Computed values

- otherwise H-covered Si(001) with a (2×1) reconstruction, reaction SiH3Cl(g) → SiH2Cl* + H* (dissociative adsorption) at the two atoms of one dimer (bare Si and bare Si), 2.36 nm² supercell: r2SCAN+rVV10 d(Si–Si) at the TS (bond formed) 2.78 Å, R(H-Si) in the transition-state geometry, new bond 1.65 Å, R(Si-H) in the transition-state geometry, bond broken 1.63 Å, lower bound on the magnitude of the imaginary frequency at the transition state 56 1/cm